{"formula": "In2Ti2N", "sg": "#166", "case": "H interstitial defect", "xc": "r²SCAN", "Eb of one added H atom [eV]": -0.11, "lattice volume expansion due to a single hydrogen interstitial [Å3]": 0.9, "change in total magnetization of the cell upon insertion of one H atom [Bohr magnetons]": 0.00}
{"formula": "CrNbSi", "sg": "#189", "xc": "GGA-PBEsol", "V/N [Å³/atom]": 13.7}
{"formula": "Ga3CoZr3", "sg": "#63", "xc": "r²SCAN", "V/N [Å³/atom]": 17.8}
{"formula": "InAuMg(110)", "sg": "#216", "xc": "r²SCAN", "electron work function [eV]": 4.04}
{"formula": "BeCd3Te4", "sg": "#121", "xc": "r2SCAN with spin-orbit coupling", "r2SCAN k-linear spin-splitting coefficient at the CBM [eV Å]": 0.04, "proportion of Rashba-type spin texture at the CB edge calculated with r²SCAN [%]": 0.00, "valley splitting at the valence band maximum (r2SCAN) [meV]": 0.000}
{"formula": "HfEuN2", "sg": "#166", "xc": "r²SCAN", "V/N [Å³/atom]": 13.6}
{"formula": "Nb3BiTe3", "sg": "#176", "xc": "r2SCAN+rVV10", "modulus of elasticity in shear [GPa]": 35, "Young's modulus of elasticity [GPa]": 90}
{"formula": "SnPd6Sb", "sg": "#123", "xc": "GGA-PBEsol", "crystallographic density Dx [g/cm³]": 11.59, "energy above the lowest-energy combination of other phases [meV per atom]": 19, "electronic density of states at the Fermi level N(EF) [per eV per atom]": 0.40}